Simulation summary

[PBE0-D3(BJ)] gas-phase reaction TiCl3(OMe) → TiCl3 + OMe: initial-state Ti-O bond length for the ligand that is lost = 1.718 angstrom, total bond order to the leaving ligand (Wiberg-Mayer analysis) = 1.22, relaxed stretching force constant of the bond being broken = 527 N/m, Σq_Bader over the atoms of the leaving ligand, reactant state = -0.45 e, vertical electronic dissociation energy (unrelaxed fragments) = 419 kJ/mol